Relaxed structures from a DFT study of the reaction Ti(N(CH3)2)2Cl2* → Ti(N(CH3)2)Cl2* + N(CH3)2* on Al-terminated Al3Ti(110) precovered with 17.1 H per nm²

They can include metastable forms and reference structures, such as a clean host or a free molecule. Learned potentials proposed many of the starting structures, and made any amorphous part.

A slab (Al66H24Ti18), relaxed in rev-vdW-DF2 with the first 48 atoms held:
108
Lattice="10.842 0 0 -2.7105 12.9145 0 0 0 27.5" pbc="T T F"
Al 1.355 2.152 6
Al 4.066 2.152 6
Al 6.776 2.152 6
Al 9.487 2.152 6
Al -1.355 6.457 6
Al 1.355 6.457 6
Al 4.066 6.457 6
Al 6.776 6.457 6
Al -1.355 10.762 6
Al 1.355 10.762 6
Al 4.066 10.762 6
Al 6.776 10.762 6
Al 0 0 7.355
Ti 2.711 0 7.355
Al 5.421 0 7.355
Ti 8.132 0 7.355
Ti 0 4.305 7.355
Al 2.71 4.305 7.355
Ti 5.421 4.305 7.355
Al 8.132 4.305 7.355
Al 0 8.61 7.355
Ti 2.711 8.61 7.355
Al 5.421 8.61 7.355
Ti 8.131 8.61 7.355
Al 1.355 2.152 8.71
Al 4.066 2.152 8.71
Al 6.776 2.152 8.71
Al 9.487 2.152 8.71
Al -1.355 6.457 8.71
Al 1.355 6.457 8.71
Al 4.066 6.457 8.71
Al 6.776 6.457 8.71
Al -1.355 10.762 8.71
Al 1.355 10.762 8.71
Al 4.066 10.762 8.71
Al 6.776 10.762 8.71
Ti 0 0 10.066
Al 2.711 0 10.066
Ti 5.421 0 10.066
Al 8.132 0 10.066
Al 0 4.305 10.066
Ti 2.71 4.305 10.066
Al 5.421 4.305 10.066
Ti 8.132 4.305 10.066
Ti 0 8.61 10.066
Al 2.711 8.61 10.066
Ti 5.421 8.61 10.066
Al 8.131 8.61 10.066
Al 4.013 2.162 11.337
Al 9.434 2.162 11.337
Al 1.306 2.139 11.429
Al 6.727 2.139 11.429
Al 4.044 6.476 11.406
Al 9.465 6.476 11.406
Al -1.376 10.769 11.421
Al 4.046 10.768 11.42
Al 1.344 6.42 11.461
Al 6.765 6.419 11.461
Al 1.343 10.783 11.462
Al 6.764 10.783 11.462
Al -0.097 8.655 12.636
Al 5.324 8.654 12.635
Al 2.64 4.122 12.744
Al 8.062 4.123 12.743
Al 0.004 0.184 12.783
Al 5.425 0.183 12.784
Ti 2.622 8.611 12.814
Ti 8.043 8.612 12.814
Ti 2.716 0.001 12.88
Ti 8.137 0 12.88
Ti -0.082 4.332 12.851
Ti 5.339 4.332 12.851
Al 4.072 2.14 13.934
Al 9.493 2.139 13.935
H 3.913 5.013 13.858
H 9.334 5.01 13.862
H 1.177 8.144 13.931
H 6.597 8.142 13.93
H -1.451 12.27 13.9
H 3.971 12.274 13.906
Al 1.123 6.288 14.215
Al 6.543 6.286 14.216
Al 3.802 6.771 14.222
Al 9.223 6.77 14.22
Al 1.224 10.728 14.173
Al 6.645 10.727 14.173
Al -1.56 10.434 14.256
Al 3.862 10.437 14.252
H 2.664 1.117 14.377
H 8.084 1.119 14.376
Al 1.244 2.434 14.389
Al 6.664 2.44 14.39
H 0.633 12.301 14.481
H 6.058 12.301 14.481
H 0.489 4.626 14.56
H 5.905 4.623 14.563
H 3.124 8.654 14.582
H 8.543 8.652 14.583
H 2.472 6.135 15.317
H 7.891 6.135 15.317
H -0.243 6.896 15.282
H 5.178 6.895 15.284
H -0.14 10.201 15.268
H 5.282 10.201 15.266
H 2.596 11.083 15.319
H 8.019 11.083 15.321
H 1.588 2.481 15.959
H 7.012 2.489 15.959
